amorphous Ga2O3, Ga atom (with a share of the trapped electrons; neighbours O at 1.87, 1.96 and 1.98 Å; nearest metal Ga at 2.68 Å; 1.61 Å from the defect) at an O vacancy (charge 0; the missing O was bonded to 3 Ga; nearest metals Ga at 1.6 Å, Ga at 1.8 Å, Ga at 2.1 Å, Ga at 3.1 Å and Ga at 3.3 Å) | r²SCAN (remark: not checked against measurements; a learned potential made the glass; with the core hole its sign may differ) | initial-state Ga 1s binding energy relative to the average for gallium in the defect-free film -0.20 eV | initial-state contribution to the Ga 1s binding energy shift, referenced to the same atom with no defect present -0.20 eV